Crystal; Case; Functional; Result
gaseous Zn(SMe); name: (methanethiolato)zinc; ωB97M-V//ωB97X-D3(BJ); "Zn(4s) character of the hole left by vertical ionisation 52 %; S(3p) character of the hole left by vertical ionisation 34 %; fraction of the vertically ionized orbital outside the occupied free-atom shells 11 %; r.m.s. radius of the orbital that loses an electron on vertical ionisation 2.0 angstrom"
gaseous ZnI; name: zinc monoiodide; ωB97M-V//ωB97X-D3(BJ); "Zn(4s) character of the hole left by vertical ionisation 55 %; I(5p) character of the hole left by vertical ionisation 34 %; fraction of the vertically ionized orbital outside the occupied free-atom shells 9 %; r.m.s. radius of the orbital that loses an electron on vertical ionisation 2.1 angstrom"
gaseous Zn(dmae); name: (2-dimethylaminoethoxo)zinc; ωB97M-V//ωB97X-D3(BJ); "Zn(4s) character of the hole left by vertical ionisation 62 %; O(2p) character of the hole left by vertical ionisation 10 %; N(2p) character of the hole left by vertical ionisation 6 %; fraction of the vertically ionized orbital outside the occupied free-atom shells 14 %; r.m.s. radius of the orbital that loses an electron on vertical ionisation 1.9 angstrom"